The Zr_Al-S_N complex in 2H-aluminum nitride (charge +1, spin 1/2, about Cs symmetry, nucleus: Al with 4 N at 1.86 to 1.96 Å, 2.84 Å from the atom with the most spin) was studied in HSE06 hybrid DFT (remark: the isotropic part lacks core polarization), where its smallest-magnitude principal value of the ²⁷Al hyperfine tensor equals 17.5 MHz, its intermediate-magnitude principal component of A(²⁷Al) equals 18.1 MHz and its ²⁷Al principal hyperfine constant A_ii (largest in magnitude) equals 19.1 MHz.
C on O's site next to Y on Al's site in alpha-Al2O3 [R-3c] (charge +1, spin 1/2, about C1 symmetry, nucleus: Al with 5 O at 1.84 to 1.99 Å and 1 C at 1.98 Å, 1.98 Å from the atom with the most spin) was studied in HSE06 hybrid DFT (remark: a lower, rearranged state exists; the isotropic part lacks core polarization), where its smallest-magnitude principal value of the ²⁷Al hyperfine tensor equals -32.4 MHz, its intermediate-magnitude principal component of A(²⁷Al) equals -33.8 MHz and its ²⁷Al principal hyperfine constant A_ii (largest in magnitude) equals -35.0 MHz.
Within HSE06 hybrid DFT, the Ta_Hf-Al_Hf complex in monoclinic hafnia (charge +1, spin 1/2, about C1 symmetry, nucleus: Al with 6 O at 1.84 to 2.10 Å, part of the defect, 2.08 Å from the atom with the most spin) (remark: a lower, rearranged state exists; the isotropic part lacks core polarization) is found to have a smallest-magnitude principal value of the ²⁷Al hyperfine tensor of -14.5 MHz, an intermediate-magnitude principal component of A(²⁷Al) of -17.1 MHz and a ²⁷Al principal hyperfine constant A_ii (largest in magnitude) of -17.2 MHz.
The F_O-Al_Si complex in zircon-type hafnium orthosilicate (charge +1, spin 1/2, about C1 symmetry, nucleus: Al with 3 O at 1.68 to 1.79 Å and 1 F at 1.73 Å, part of the defect, 1.79 Å from the atom with the most spin) was studied in HSE06 hybrid DFT (remark: the isotropic part lacks core polarization), where its smallest-magnitude principal value of the ²⁷Al hyperfine tensor equals -20.4 MHz, its intermediate-magnitude principal component of A(²⁷Al) equals -24.3 MHz and its ²⁷Al principal hyperfine constant A_ii (largest in magnitude) equals -25.0 MHz.